DFT results

We ran r²SCAN+rVV10 on the band of the bend of OH bonded to Hf (mixed with the bend of OH bonded to two Hf; Hf-O stretch of OH bonded to two Hf; the lower in wavenumber of 2 such; one mode per cell) on a-HfO2 (6.7 OH/nm²) (in-plane cell area of 1.2 nm²) (remark: not checked against measurements; one small patch, and a learned potential made the glass) and found that its IR intensity per cell from the dynamic dipole normal to the surface is 9.6 km/mol.
We ran DFT (PBEsol) on the band of the symmetric N-H stretch of weakly hydrogen-bonded NH2 bonded to Hf and Si (mixed with the symmetric N-H stretch of weakly hydrogen-bonded NH2 bonded to Si; one mode per cell) at the reacting site after the step N-H* + HfCl4 → N-HfCl3* + HCl on Si3N4 (amorphous, surface NH2: 4.3 nm⁻², surface NH: 4.3 nm⁻²) (in-plane cell area of 1.2 nm²) (remark: not checked against measurements; one small patch, and a learned potential made the glass; the product may have lower forms) and found that its IR intensity per cell from the dynamic dipole normal to the surface is 1.1 km/mol.
When the band of the skeletal bend at N bonded to two C and two Ru (mixed with the Hf-N stretch of N bonded to two C and Hf; motion of the slab's own bonds; the lower in wavenumber of 2 such; one mode per cell) at the reacting site after the step Hf(NMe2)4 → Hf(NMe2)3* + NMe2* on Ru(0001), with a quarter layer of O in hcp hollows (2×2) (in-plane cell area of 1.0 nm²) is calculated with rev-vdW-DF2 (remark: not checked against measurements; the product may have lower forms), the IR intensity per cell from the dynamic dipole normal to the surface is 2.6 km/mol.
When the band of the umbrella of CH3 bonded to C (mixed with the bend of CH bonded to two C and Ru; C-C stretch of CH bonded to two C and Ru; one mode per cell) at the reacting site before the step O-H* + O-Ru(EtCp)* → (O)2Ru* + EtCpH (earlier: Ru(EtCp)(dmpd) binds at O-H and loses dmpd as Hdmpd; dmpd = 2,4-dimethylpentadienyl) on a-SiO2 (4.1 OH/nm²) (in-plane cell area of 1.5 nm²) is calculated with r²SCAN+rVV10 (remark: not checked against measurements; one small patch, and a learned potential made the glass), the IR intensity per cell from the dynamic dipole normal to the surface is 0.0 km/mol.
We ran rev-vdW-DF2 on the band of the bend of CH bonded to two C and Mo (the 6th highest in wavenumber of 6 such; 2 modes per cell) at the reacting site after the step aniline → NHPh* + H* (aniline dissociates at a bond to H) on clean Mo(110) (in-plane cell area of 1.1 nm²) (remark: not checked against measurements; the product may have lower forms) and found that its IR intensity per cell from the dynamic dipole normal to the surface is 7.0 km/mol.
When the band of the As-H stretch of AsH2 bonded to Si (the higher in wavenumber of 2 such; one mode per cell) at the reacting site after the step AsH3(g) → AsH2* + H* (at the two atoms of one dimer (bare Si and bare C)) on bare Si(001)-2×1 (in-plane cell area of 2.4 nm²) is calculated with r²SCAN+rVV10 (remark: not checked against measurements; the product may have lower forms), the IR intensity per cell from the dynamic dipole normal to the surface is 0.6 km/mol.
When the band of the Al-O stretch of OH bonded to two Al (mixed with the bend of OH bonded to two Al; one mode per cell) at the reacting site after the step O-H* + (O)2HfCl2* → (O)3HfCl* + HCl (earlier: HfCl4 binds at O-H and loses Cl as HCl, then the grafted group loses Cl as HCl to another O-H) on hydroxyl-covered (0001) face of alpha-Al2O3 with 15.3 bridged OH groups/nm² (in-plane cell area of 1.4 nm²) is calculated with DFT (PBEsol) (remark: not checked against measurements; the product may have lower forms; less sure, as it couples to atoms that were held), the IR intensity per cell from the dynamic dipole normal to the surface is 11 km/mol.
When the band of the antisymmetric Al-C stretch of CH3 bonded to Al (mixed with the skeletal bend at Al bonded to two C and two O; one mode per cell) at the reacting site before the step AlMe2* → AlMe* + Me* (earlier: AlMe3 monomer dissociates at its bond to Me) on adsorbate-free amorphous InGaZnO4 (in-plane cell area of 1.2 nm²) is calculated with rev-vdW-DF2 (remark: not checked against measurements; one small patch, and a learned potential made the glass), the IR intensity per cell from the dynamic dipole normal to the surface is 0.2 km/mol.